{"formula": "Ga vacancy near the interface of a SiO2 layer on a GaN(1-100) substrate", "case": "1.5 Å from the interface 2 plane, in GaN, coordinated to 4 N", "xc": "HISS", "remark": "one site in one model; a metastable level in HSE06; the defect moves or rebonds away from this site; the same calculation in HSE06 missed its lab check", "transition level above valence band of GaN (+3/+2) [eV]": 1.21, "transition level above valence band of GaN (+3/0) [eV]": 0.94, "transition level above valence band of GaN (+2/+1) [eV]": 1.07}